Calculated properties

barium sulfate in I4_1/amd, No. 141 | r2SCAN meta-GGA | lowest optical phonon frequency at Γ (imaginary shown as negative) 71.37 1/cm
germanium disulfide in I-42d, No. 122, (001) biaxial strain, ε = +3% | HISS | lowest optical phonon frequency at Γ (imaginary shown as negative) 100.2 1/cm
AuBa2P in R-3m, No. 166 | DFT (PBEsol) | E_f -0.81 eV per atom
NbTi4C4 in I4/m, No. 87 | r2SCAN meta-GGA | average volume per atom 11.5 Å^3/atom